formula; system; functional; remark; result
(Zn, Si)-codoped w-AlN with Zn on 16.7% and Si on 16.7% of cation sites; (0001) film at +2% biaxial strain, one quasi-random Al32Zn8Si8N48 cell, single domain; DFT (LDA); not checked against measurements; "elastic stiffness coefficient c11 (Voigt notation) 344 GPa; elastic stiffness coefficient c12 (Voigt notation) 112 GPa; elastic stiffness coefficient c13 (Voigt notation) 108 GPa; elastic stiffness coefficient c33 (Voigt notation) 328 GPa; elastic stiffness coefficient c44 (Voigt notation) 110 GPa"
wurtzite AlN with Ca on 8.33% of the cation sites and Si on 8.33% of the cation sites; (0001) film at +3% biaxial strain, one quasi-random Al40Ca4Si4N48 cell, single domain; DFT (r2SCAN); not checked against measurements; "elastic stiffness coefficient c11 (Voigt notation) 304 GPa; elastic stiffness coefficient c12 (Voigt notation) 94 GPa; elastic stiffness coefficient c13 (Voigt notation) 105 GPa; elastic stiffness coefficient c33 (Voigt notation) 262 GPa; elastic stiffness coefficient c44 (Voigt notation) 116 GPa"
Sc-substituted wurtzite GaN (25% of all cation sites) with substitution limited to every second c-plane cation layer; stress-free, Ga36Sc12N48 cell, single domain; DFT (LDA); not checked against measurements; "elastic stiffness coefficient c11 (Voigt notation) 307 GPa; elastic stiffness coefficient c12 (Voigt notation) 137 GPa; elastic stiffness coefficient c13 (Voigt notation) 121 GPa; elastic stiffness coefficient c33 (Voigt notation) 294 GPa; elastic stiffness coefficient c44 (Voigt notation) 71 GPa"
wz-AlN with a cation-site Dy concentration of 8.33%; stress-free, one quasi-random Al44Dy4N48 cell, single domain; DFT (LDA); not checked against measurements; "elastic stiffness coefficient c11 (Voigt notation) 350 GPa; elastic stiffness coefficient c12 (Voigt notation) 144 GPa; elastic stiffness coefficient c13 (Voigt notation) 121 GPa; elastic stiffness coefficient c33 (Voigt notation) 319 GPa; elastic stiffness coefficient c44 (Voigt notation) 103 GPa"
vacancy-compensated Er-doped Pca2₁ ZrO2, Er on 6.25% of cation sites and vacancies on 1.56% of O sites; (001) film at +2% biaxial strain, one quasi-random Zr30Er2O63 cell, single domain, axis 1 the long one and 3 along the polarization as counted from fluorite; DFT (PBEsol); not checked against measurements; "elastic stiffness coefficient c11 (Voigt notation) 246 GPa; elastic stiffness coefficient c22 (Voigt notation) 336 GPa; elastic stiffness coefficient c33 (Voigt notation) 325 GPa; elastic stiffness coefficient c23 (Voigt notation) 106 GPa; elastic stiffness coefficient c13 (Voigt notation) 78 GPa; elastic stiffness coefficient c12 (Voigt notation) 80 GPa"
polar orthorhombic (Pca21) ZrO2 with Y on 6.25% of the cation sites and compensating vacancies on 1.56% of the O sites; (001) film at +2% biaxial strain, one quasi-random Zr30Y2O63 cell, single domain, axis 1 the long one and 3 along the polarization as counted from fluorite; DFT (r2SCAN); not checked against measurements; "elastic stiffness coefficient c11 (Voigt notation) 206 GPa; elastic stiffness coefficient c22 (Voigt notation) 341 GPa; elastic stiffness coefficient c33 (Voigt notation) 338 GPa; elastic stiffness coefficient c23 (Voigt notation) 105 GPa; elastic stiffness coefficient c13 (Voigt notation) 61 GPa; elastic stiffness coefficient c12 (Voigt notation) 59 GPa"
wz-ZnO with a cation-site Sr concentration of 16.7%; stress-free, one quasi-random Zn40Sr8O48 cell, single domain; hybrid DFT (HSE06); not checked against measurements; "elastic stiffness coefficient c11 (Voigt notation) 171 GPa; elastic stiffness coefficient c12 (Voigt notation) 102 GPa; elastic stiffness coefficient c13 (Voigt notation) 92 GPa; elastic stiffness coefficient c33 (Voigt notation) 165 GPa; elastic stiffness coefficient c44 (Voigt notation) 36 GPa"
wz-GaN with a cation-site B concentration of 16.7%; (0001) film at -2% biaxial strain, one quasi-random Ga40B8N48 cell, single domain; DFT (LDA); not checked against measurements; "elastic stiffness coefficient c11 (Voigt notation) 452 GPa; elastic stiffness coefficient c12 (Voigt notation) 180 GPa; elastic stiffness coefficient c13 (Voigt notation) 113 GPa; elastic stiffness coefficient c33 (Voigt notation) 439 GPa; elastic stiffness coefficient c44 (Voigt notation) 106 GPa"
vacancy-compensated B-doped Pca2₁ ZrO2, B on 12.5% of cation sites and vacancies on 3.12% of O sites; stress-free, one quasi-random Zr28B4O62 cell, single domain, axis 1 the long one and 3 along the polarization as counted from fluorite; r2SCAN+rVV10; "not checked against measurements; the polar phase is strongly distorted"; "elastic stiffness coefficient c11 (Voigt notation) 296 GPa; elastic stiffness coefficient c22 (Voigt notation) 299 GPa; elastic stiffness coefficient c33 (Voigt notation) 343 GPa; elastic stiffness coefficient c23 (Voigt notation) 100 GPa; elastic stiffness coefficient c13 (Voigt notation) 99 GPa; elastic stiffness coefficient c12 (Voigt notation) 99 GPa"
vacancy-compensated Pb-doped Pca2₁ Hf0.5Zr0.5O2, Pb on 6.25% of cation sites and vacancies on 3.12% of O sites; stress-free, one quasi-random Hf15Zr15Pb2O62 cell, single domain, axis 1 the long one and 3 along the polarization as counted from fluorite; DFT (LDA); not checked against measurements; "elastic stiffness coefficient c11 (Voigt notation) 369 GPa; elastic stiffness coefficient c22 (Voigt notation) 342 GPa; elastic stiffness coefficient c33 (Voigt notation) 337 GPa; elastic stiffness coefficient c23 (Voigt notation) 114 GPa; elastic stiffness coefficient c13 (Voigt notation) 112 GPa; elastic stiffness coefficient c12 (Voigt notation) 140 GPa"
vacancy-compensated Y-doped Pca2₁ HfO2, Y on 6.25% of cation sites and vacancies on 1.56% of O sites; (111) film at +1% biaxial strain, one quasi-random Hf30Y2O63 cell, single domain, axis 1 the long one and 3 along the polarization as counted from fluorite; DFT (LDA); not checked against measurements; "elastic stiffness coefficient c11 (Voigt notation) 381 GPa; elastic stiffness coefficient c22 (Voigt notation) 393 GPa; elastic stiffness coefficient c33 (Voigt notation) 388 GPa; elastic stiffness coefficient c23 (Voigt notation) 130 GPa; elastic stiffness coefficient c13 (Voigt notation) 120 GPa; elastic stiffness coefficient c12 (Voigt notation) 151 GPa"
polar orthorhombic (Pca21) ZrO2 with Ge on 3.12% of the cation sites and uncompensated vacancies on 3.12% of the O sites; stress-free, one quasi-random Zr31GeO62 cell, single domain, axis 1 the long one and 3 along the polarization as counted from fluorite; r2SCAN+rVV10; not checked against measurements; "elastic stiffness coefficient c11 (Voigt notation) 346 GPa; elastic stiffness coefficient c22 (Voigt notation) 350 GPa; elastic stiffness coefficient c33 (Voigt notation) 339 GPa; elastic stiffness coefficient c23 (Voigt notation) 116 GPa; elastic stiffness coefficient c13 (Voigt notation) 104 GPa; elastic stiffness coefficient c12 (Voigt notation) 136 GPa"
(Mg, Ta)-codoped w-AlN with Mg on 25% and Ta on 12.5% of cation sites; (0001) film at -3% biaxial strain, one quasi-random Al30Mg12Ta6N48 cell, single domain; DFT (PBEsol); not checked against measurements; "elastic stiffness coefficient c11 (Voigt notation) 316 GPa; elastic stiffness coefficient c12 (Voigt notation) 152 GPa; elastic stiffness coefficient c13 (Voigt notation) 112 GPa; elastic stiffness coefficient c33 (Voigt notation) 288 GPa; elastic stiffness coefficient c44 (Voigt notation) 69 GPa"
polar orthorhombic (Pca21) ZrO2 with Ba on 6.25% of the cation sites and compensating vacancies on 3.12% of the O sites; (001) film at -2% biaxial strain, one quasi-random Zr30Ba2O62 cell, single domain, axis 1 the long one and 3 along the polarization as counted from fluorite; r2SCAN+rVV10; not checked against measurements; "elastic stiffness coefficient c11 (Voigt notation) 392 GPa; elastic stiffness coefficient c22 (Voigt notation) 312 GPa; elastic stiffness coefficient c33 (Voigt notation) 344 GPa; elastic stiffness coefficient c23 (Voigt notation) 121 GPa; elastic stiffness coefficient c13 (Voigt notation) 122 GPa; elastic stiffness coefficient c12 (Voigt notation) 166 GPa"
wurtzite-type ZnO containing Al at 12.5% of cation sites and charge-balancing cation vacancies at 6.25% of cation sites; stress-free, one quasi-random Zn39Al6O48 cell, single domain; DFT (PBEsol); not checked against measurements; "elastic stiffness coefficient c11 (Voigt notation) 180 GPa; elastic stiffness coefficient c12 (Voigt notation) 103 GPa; elastic stiffness coefficient c13 (Voigt notation) 90 GPa; elastic stiffness coefficient c33 (Voigt notation) 183 GPa; elastic stiffness coefficient c44 (Voigt notation) 36 GPa"
vacancy-compensated Ga-doped Pca2₁ ZrO2, Ga on 6.25% of cation sites and vacancies on 1.56% of O sites; (111) film at +2% biaxial strain, one quasi-random Zr30Ga2O63 cell, single domain, axis 1 the long one and 3 along the polarization as counted from fluorite; DFT (LDA); not checked against measurements; "elastic stiffness coefficient c11 (Voigt notation) 300 GPa; elastic stiffness coefficient c22 (Voigt notation) 362 GPa; elastic stiffness coefficient c33 (Voigt notation) 378 GPa; elastic stiffness coefficient c23 (Voigt notation) 124 GPa; elastic stiffness coefficient c13 (Voigt notation) 96 GPa; elastic stiffness coefficient c12 (Voigt notation) 116 GPa"
O-deficient orthorhombic Pca2_1 Hf0.5Zr0.5O2 with uncompensated vacancies on 3.12% of the O sites; (111) film at +2% biaxial strain, one quasi-random Hf16Zr16O62 cell, single domain, axis 1 the long one and 3 along the polarization as counted from fluorite; DFT (r2SCAN); not checked against measurements; "elastic stiffness coefficient c11 (Voigt notation) 291 GPa; elastic stiffness coefficient c22 (Voigt notation) 364 GPa; elastic stiffness coefficient c33 (Voigt notation) 349 GPa; elastic stiffness coefficient c23 (Voigt notation) 107 GPa; elastic stiffness coefficient c13 (Voigt notation) 73 GPa; elastic stiffness coefficient c12 (Voigt notation) 103 GPa"
vacancy-compensated Sr-doped Pca2₁ Hf0.75Zr0.25O2, Sr on 6.25% of cation sites and vacancies on 3.12% of O sites; stress-free, one quasi-random Hf23Zr7Sr2O62 cell, single domain, axis 1 the long one and 3 along the polarization as counted from fluorite; DFT (LDA); not checked against measurements; "elastic stiffness coefficient c11 (Voigt notation) 379 GPa; elastic stiffness coefficient c22 (Voigt notation) 358 GPa; elastic stiffness coefficient c33 (Voigt notation) 357 GPa; elastic stiffness coefficient c23 (Voigt notation) 122 GPa; elastic stiffness coefficient c13 (Voigt notation) 128 GPa; elastic stiffness coefficient c12 (Voigt notation) 154 GPa"
wz-AlN with a cation-site B concentration of 4.17%; stress-free, one quasi-random Al46B2N48 cell, single domain; DFT (LDA); not checked against measurements; "elastic stiffness coefficient c11 (Voigt notation) 404 GPa; elastic stiffness coefficient c12 (Voigt notation) 146 GPa; elastic stiffness coefficient c13 (Voigt notation) 115 GPa; elastic stiffness coefficient c33 (Voigt notation) 379 GPa; elastic stiffness coefficient c44 (Voigt notation) 118 GPa"
polar orthorhombic (Pca21) Hf0.5Zr0.5O2 with Ca on 6.25% of the cation sites and compensating vacancies on 3.12% of the O sites; (001) film at -2% biaxial strain, one quasi-random Hf15Zr15Ca2O62 cell, single domain, axis 1 the long one and 3 along the polarization as counted from fluorite; DFT (r2SCAN); not checked against measurements; "elastic stiffness coefficient c11 (Voigt notation) 396 GPa; elastic stiffness coefficient c22 (Voigt notation) 377 GPa; elastic stiffness coefficient c33 (Voigt notation) 407 GPa; elastic stiffness coefficient c23 (Voigt notation) 146 GPa; elastic stiffness coefficient c13 (Voigt notation) 135 GPa; elastic stiffness coefficient c12 (Voigt notation) 187 GPa"
lanthanum- and scandium-doped Pca2_1 Hf0.5Zr0.5O2 with the two dopants on 3.12% and 3.12% of the cation sites respectively and 1.56% of the O sites vacant for charge compensation; stress-free, one quasi-random Hf15Zr15LaScO63 cell, single domain, axis 1 the long one and 3 along the polarization as counted from fluorite; DFT (PBEsol); not checked against measurements; "elastic stiffness coefficient c11 (Voigt notation) 361 GPa; elastic stiffness coefficient c22 (Voigt notation) 362 GPa; elastic stiffness coefficient c33 (Voigt notation) 361 GPa; elastic stiffness coefficient c23 (Voigt notation) 120 GPa; elastic stiffness coefficient c13 (Voigt notation) 113 GPa; elastic stiffness coefficient c12 (Voigt notation) 142 GPa"
wz-Al0.75Sc0.25N with a cation-site Ga concentration of 8.33%; (0001) film at +1% biaxial strain, one quasi-random Al32Sc12Ga4N48 cell, single domain; DFT (LDA); not checked against measurements; "elastic stiffness coefficient c11 (Voigt notation) 314 GPa; elastic stiffness coefficient c12 (Voigt notation) 147 GPa; elastic stiffness coefficient c13 (Voigt notation) 133 GPa; elastic stiffness coefficient c33 (Voigt notation) 213 GPa; elastic stiffness coefficient c44 (Voigt notation) 106 GPa"
polar orthorhombic (Pca21) ZrO2 with Ga on 3.12% of the cation sites and Nb on 3.12% of the cation sites; stress-free, one quasi-random Zr30GaNbO64 cell, single domain, axis 1 the long one and 3 along the polarization as counted from fluorite; DFT (r2SCAN); not checked against measurements; "elastic stiffness coefficient c11 (Voigt notation) 319 GPa; elastic stiffness coefficient c22 (Voigt notation) 376 GPa; elastic stiffness coefficient c33 (Voigt notation) 379 GPa; elastic stiffness coefficient c23 (Voigt notation) 123 GPa; elastic stiffness coefficient c13 (Voigt notation) 91 GPa; elastic stiffness coefficient c12 (Voigt notation) 118 GPa"
wz-AlN with a cation-site Yb concentration of 33.3%; stress-free, one quasi-random Al32Yb16N48 cell, single domain; hybrid DFT (HSE06); not checked against measurements; "elastic stiffness coefficient c11 (Voigt notation) 275 GPa; elastic stiffness coefficient c12 (Voigt notation) 136 GPa; elastic stiffness coefficient c13 (Voigt notation) 125 GPa; elastic stiffness coefficient c33 (Voigt notation) 224 GPa; elastic stiffness coefficient c44 (Voigt notation) 87 GPa"
orthorhombic Pca2_1 HfO2 doped with Sn on 6.25% of the cation sites, with uncompensated vacancies on 3.12% of the O sites; stress-free, one quasi-random Hf30Sn2O62 cell, single domain, axis 1 the long one and 3 along the polarization as counted from fluorite; r2SCAN+rVV10; not checked against measurements; "elastic stiffness coefficient c11 (Voigt notation) 357 GPa; elastic stiffness coefficient c22 (Voigt notation) 365 GPa; elastic stiffness coefficient c33 (Voigt notation) 370 GPa; elastic stiffness coefficient c23 (Voigt notation) 120 GPa; elastic stiffness coefficient c13 (Voigt notation) 101 GPa; elastic stiffness coefficient c12 (Voigt notation) 124 GPa"
wurtzite AlN with Gd on 4.17% of the cation sites; stress-free, one quasi-random Al46Gd2N48 cell, single domain; r2SCAN+rVV10; not checked against measurements; "elastic stiffness coefficient c11 (Voigt notation) 380 GPa; elastic stiffness coefficient c12 (Voigt notation) 139 GPa; elastic stiffness coefficient c13 (Voigt notation) 111 GPa; elastic stiffness coefficient c33 (Voigt notation) 358 GPa; elastic stiffness coefficient c44 (Voigt notation) 113 GPa"
polar orthorhombic (Pca21) ZrO2 with Ca on 3.12% of the cation sites and Mo on 3.12% of the cation sites; stress-free, one quasi-random Zr30CaMoO64 cell, single domain, axis 1 the long one and 3 along the polarization as counted from fluorite; r2SCAN+rVV10; not checked against measurements; "elastic stiffness coefficient c11 (Voigt notation) 333 GPa; elastic stiffness coefficient c22 (Voigt notation) 367 GPa; elastic stiffness coefficient c33 (Voigt notation) 356 GPa; elastic stiffness coefficient c23 (Voigt notation) 118 GPa; elastic stiffness coefficient c13 (Voigt notation) 95 GPa; elastic stiffness coefficient c12 (Voigt notation) 126 GPa"
wurtzite GaN carrying Mg on the cation sublattice at 2.08% site occupancy and O on the anion sublattice at 2.08% site occupancy; stress-free, one quasi-random Ga47MgN47O cell, single domain; hybrid DFT (HSE06); not checked against measurements; "elastic stiffness coefficient c11 (Voigt notation) 361 GPa; elastic stiffness coefficient c12 (Voigt notation) 133 GPa; elastic stiffness coefficient c13 (Voigt notation) 97 GPa; elastic stiffness coefficient c33 (Voigt notation) 392 GPa; elastic stiffness coefficient c44 (Voigt notation) 98 GPa"
vacancy-compensated Ga-doped Pca2₁ Hf0.5Zr0.5O2, Ga on 6.25% of cation sites and vacancies on 1.56% of O sites; (001) film at +1% biaxial strain, one quasi-random Hf15Zr15Ga2O63 cell, single domain, axis 1 the long one and 3 along the polarization as counted from fluorite; DFT (LDA); not checked against measurements; "elastic stiffness coefficient c11 (Voigt notation) 326 GPa; elastic stiffness coefficient c22 (Voigt notation) 383 GPa; elastic stiffness coefficient c33 (Voigt notation) 379 GPa; elastic stiffness coefficient c23 (Voigt notation) 130 GPa; elastic stiffness coefficient c13 (Voigt notation) 109 GPa; elastic stiffness coefficient c12 (Voigt notation) 123 GPa"
wz-AlN with a cation-site Lu concentration of 33.3%; (0001) film at +2% biaxial strain, one quasi-random Al32Lu16N48 cell, single domain; r2SCAN+rVV10; not checked against measurements; "elastic stiffness coefficient c11 (Voigt notation) 267 GPa; elastic stiffness coefficient c12 (Voigt notation) 126 GPa; elastic stiffness coefficient c13 (Voigt notation) 122 GPa; elastic stiffness coefficient c33 (Voigt notation) 198 GPa; elastic stiffness coefficient c44 (Voigt notation) 102 GPa"
polar orthorhombic (Pca21) Hf0.5Zr0.5O2 with Y on 6.25% of the cation sites and compensating vacancies on 1.56% of the O sites; (001) film at 0% biaxial strain, one quasi-random Hf15Zr15Y2O63 cell, single domain, axis 1 the long one and 3 along the polarization as counted from fluorite; r2SCAN+rVV10; not checked against measurements; "elastic stiffness coefficient c11 (Voigt notation) 374 GPa; elastic stiffness coefficient c22 (Voigt notation) 386 GPa; elastic stiffness coefficient c33 (Voigt notation) 380 GPa; elastic stiffness coefficient c23 (Voigt notation) 127 GPa; elastic stiffness coefficient c13 (Voigt notation) 116 GPa; elastic stiffness coefficient c12 (Voigt notation) 150 GPa"
orthorhombic Pca2_1 Hf0.5Zr0.5O2 doped with Sn on 6.25% of the cation sites, with uncompensated vacancies on 3.12% of the O sites; stress-free, one quasi-random Hf15Zr15Sn2O62 cell, single domain, axis 1 the long one and 3 along the polarization as counted from fluorite; DFT (PBEsol); not checked against measurements; "elastic stiffness coefficient c11 (Voigt notation) 334 GPa; elastic stiffness coefficient c22 (Voigt notation) 338 GPa; elastic stiffness coefficient c33 (Voigt notation) 338 GPa; elastic stiffness coefficient c23 (Voigt notation) 113 GPa; elastic stiffness coefficient c13 (Voigt notation) 98 GPa; elastic stiffness coefficient c12 (Voigt notation) 121 GPa"